harmonic transition-state theory on RPBE//rev-vdW-DF2 gives the dissociation of adsorbed CHC(O)CCHO into adsorbed CHCC(CH)O and O on Ir(100) (remark: the barrier may be too low, as DFT didn't follow the whole path) a log10 of the forward rate constant in s⁻¹ (200 °C) of 2.3, a log10 of the forward rate constant in s⁻¹ (300 °C) of 4.2, a log10 of the forward rate constant in s⁻¹ (400 °C) of 5.6 and a log10 of the backward rate constant in s⁻¹ (300 °C, per site at unit coverages) of 4.4. harmonic transition-state theory on RPBE//rev-vdW-DF2 predicts that the step CH<sub>3</sub>CH(CH<sub>3</sub>)OH* → CH<sub>3</sub>CH(CH<sub>2</sub>)OH* + H* on TMM-precovered Ru(0001) (2.9 TMM/nm²) (1.02 nm² cell, tmm: trimethylenemethane) (remark: may be too fast, as any rise to the separated fragments isn't counted; the reactant is unbound in this method, so this means little) has a log10 of the forward rate constant in s⁻¹ (200 °C) of -17.4, a log10 of the forward rate constant in s⁻¹ (300 °C) of -12.6 and a log10 of the forward rate constant in s⁻¹ (400 °C) of -9.1. harmonic transition-state theory on optB88-vdW//rev-vdW-DF2 gives the reaction Rh(hfac)(CO)2* → Rh(hfac)(CO)* + CO* on Rh(211) precovered with 10.1 H per nm² (1.78 nm² cell, hfac: hexafluoroacetylacetonate) (remark: the same calculation in rev-vdW-DF2 missed its lab check on clean surfaces' barriers; may be too fast, as any rise to the separated fragments isn't counted) a log10 of the forward rate constant in s⁻¹ (200 °C) of 12.3, a log10 of the forward rate constant in s⁻¹ (300 °C) of 12.4, a log10 of the forward rate constant in s⁻¹ (400 °C) of 12.5 and a log10 of the reaction probability per collision from the gas (300 °C, if the layer doesn't block it) of 0.0. harmonic transition-state theory on r2SCAN+rVV10//rev-vdW-DF2 predicts that the reaction AlH(CH3)2* → AlH(CH3)* + CH3* on Al/Sc-terminated Al3Sc(111) precovered with 2.5 (MeCp) per nm² (2.03 nm² cell) (remark: the same calculation in rev-vdW-DF2 missed its lab check on clean surfaces' barriers; the surface itself rearranges; the layer rearranges into a higher form than its reference, and a lower one may exist; may include a further rebuilding of the surface) has a log10 of the forward rate constant in s⁻¹ (200 °C) of 6.6, a log10 of the forward rate constant in s⁻¹ (300 °C) of 7.6 and a log10 of the forward rate constant in s⁻¹ (400 °C) of 8.4. harmonic transition-state theory on rev-vdW-DF2 gives the reaction Cu(Me-amd)* + H* → Cu* + HMe-amd* on Al-terminated θ-CuAl2(001) precovered with 16.4 H per nm² (1.46 nm² cell, HMe-amd: N,N'-dimethylacetamidine, Me-amd: N,N'-dimethylacetamidinate) (remark: this method missed its lab check on clean surfaces' barriers; the surface itself rearranges; the layer rearranges into a higher form than its reference, and a lower one may exist; an adsorbed state may be short-lived; it may split as it lands; the barrier may be too high, as the path starts above the reactants' lowest state; the search may have missed a lower arrangement of the layer; may include a further rebuilding of the surface; a lower path, on which other bonds change too, may exist; the barrier may be too low, as DFT didn't follow the whole path; DFT didn't follow the whole path; may be too fast, as any rise to the separated fragments isn't counted) a log10 of the forward rate constant in s⁻¹ (200 °C, per site at unit coverages) of -12.5, a log10 of the forward rate constant in s⁻¹ (300 °C, per site at unit coverages) of -7.9 and a log10 of the forward rate constant in s⁻¹ (400 °C, per site at unit coverages) of -4.8. harmonic transition-state theory on rev-vdW-DF2 gives the reaction N2H4* → 2 NH2* on Mo(321) precovered with 6.3 I per nm² (1.11 nm² cell) (remark: this method missed its lab check on clean surfaces' barriers; the barrier may be too high, as the path starts above the reactants' lowest state) a log10 of the forward rate constant in s⁻¹ (200 °C) of 6.5, a log10 of the forward rate constant in s⁻¹ (300 °C) of 7.7, a log10 of the forward rate constant in s⁻¹ (400 °C) of 8.5 and a log10 of the backward rate constant in s⁻¹ (300 °C, per site at unit coverages) of -16.7. harmonic transition-state theory on rev-vdW-DF2 predicts that the elementary step SiI<sub>2</sub>CH<sub>3</sub>* → SiICH<sub>3</sub>* + I* on the Si-terminated (210) surface of HfSi (cell with b < c < a) (remark: this method missed its lab check on barriers) has a log10 of the forward rate constant in s⁻¹ (200 °C) of 12.2, a log10 of the forward rate constant in s⁻¹ (300 °C) of 12.3, a log10 of the forward rate constant in s⁻¹ (400 °C) of 12.4 and a log10 of the backward rate constant in s⁻¹ (300 °C, per site at unit coverages) of 11.3. harmonic transition-state theory on rev-vdW-DF2 predicts that the Ni(PF<sub>3</sub>)<sub>4</sub>* → Ni(PF<sub>3</sub>)<sub>3</sub>* + PF<sub>3</sub>* step on the Ni/Si-terminated NiSi(010) slab (bulk axes ordered b < a < c) (remark: this method missed its lab check on barriers; the surface itself rearranges; only an estimate, as no saddle converged) has a log10 of the forward rate constant in s⁻¹ (200 °C) of -2.1, a log10 of the forward rate constant in s⁻¹ (300 °C) of 0.4, a log10 of the forward rate constant in s⁻¹ (400 °C) of 2.2, a log10 of the backward rate constant in s⁻¹ (300 °C, per site at unit coverages) of -12.5 and a log10 of the reaction probability per collision from the gas (300 °C) of -12.9. harmonic transition-state theory on RPBE//rev-vdW-DF2 predicts that the MoOCl<sub>4</sub>* + H* → MoOCl<sub>3</sub>* + HCl* reaction on the tetragonal polymorph of MoSi<sub>2</sub>, (110) surface, Mo/Si-terminated has a log10 of the forward rate constant in s⁻¹ (200 °C, per site at unit coverages) of 1.7, a log10 of the forward rate constant in s⁻¹ (300 °C, per site at unit coverages) of 3.7, a log10 of the forward rate constant in s⁻¹ (400 °C, per site at unit coverages) of 5.2 and a log10 of the backward rate constant in s⁻¹ (300 °C, per site at unit coverages) of 7.1. harmonic transition-state theory on optB88-vdW//rev-vdW-DF2 predicts that Ni(tmeda)Cl<sub>2</sub>* + Al(C<sub>2</sub>H<sub>5</sub>)<sub>2</sub>* → Ni(tmeda)Cl* + Al(C<sub>2</sub>H<sub>5</sub>)<sub>2</sub>Cl* on NiAl(100) (Al-terminated) (tmeda: tetramethylethylenediamine) (remark: the same calculation in rev-vdW-DF2 missed its lab check on barriers; further bonds break past the saddle) has a log10 of the forward rate constant in s⁻¹ (200 °C, per site at unit coverages) of 9.0, a log10 of the forward rate constant in s⁻¹ (300 °C, per site at unit coverages) of 9.5, a log10 of the forward rate constant in s⁻¹ (400 °C, per site at unit coverages) of 9.9 and a log10 of the backward rate constant in s⁻¹ (300 °C, per site at unit coverages) of 9.1.